{"compound": "Si2BP", "space_group": "R3m, rhombohedral", "method": "HSE06 with spin-orbit coupling where it matters, at 300 K", "electron density-of-states effective mass (HSE06) [m_e]": 1.09}
{"compound": "defect chalcopyrite CdIn2Te4", "space_group": "I-4, tetragonal", "method": "HSE06 with spin-orbit coupling where it matters, at 300 K", "electron density-of-states effective mass (HSE06) [m_e]": 0.14}